Ti6MoCu in I4/mmm / HSEsol / density of states within about 0.4 eV of the Fermi level 0.906 states/eV per atom